Simulation summary

| Compound | Symmetry | System | Method | Result |
|---|---|---|---|---|
| Al2WO6 | P-31m | - | WC | E$_{f}$ -2.69 eV/atom |
| intermetallic FeMo | Pm-3m, #221 | - | PET-OMat-S (machine-learned potential) | average volume per atom 13.6 A^3/atom |
| MgCu$_{2}$O$_{3}$ (magnesium copper oxide) | Pmmn, #59 | +6.75% shear strain between [001] and [010] | PBEsol+DMFT | largest long-lived d-shell local moment in the paramagnetic state 0.859 μ_B; largest instantaneous d-shell moment m$_{inst}$ 0.938 μ_B |
| intermetallic TaNi$_{6}$Cd | P4/mmm, #123 | -2% biaxial strain in the (001) plane | LAK | density of states N(E) averaged over approximately E$_{F}$ ± 0.2 eV 0.874 states/eV per atom; energy relative to the unstrained structure 6.618 meV/atom; mean in-plane normal stress in the tension-positive convention -4.176 GPa |
| Pt2CuAl | P2/m | -1% uniaxial strain along [001] | v2-sregTM | density of states N(E) averaged over approximately E$_{F}$ ± 0.2 eV 0.489 states/eV per atom; mean magnitude of the group velocity on the Fermi surface 4.999 10⁵ m/s |
| Sr$_{4}$WSnO$_{8}$ (strontium tungsten tin oxide) | P4/mmm, #123 | - | PBEsol | density of states N(E) averaged over approximately E$_{F}$ ± 0.4 eV 0.199 states/eV per atom |
| Cd₆SSeTe₄ | P3̄m1, trigonal | - | PBEsol | E$_{f}$ -0.31 eV/atom |
| intermetallic Ir$_{3}$Au | P4/mmm, #123 | - | PBEsol | average volume per atom 14.8 A^3/atom |